Crystal  Space group  System  Functional  Strain energy per atom [meV per atom]  Direction-averaged in-plane stress σip (positive for tension) [GPa]
GaAlO3  R3c  -1.2% biaxial strain in the (0001) plane  PET-OMat-S (machine-learned potential)  4.042  -5.914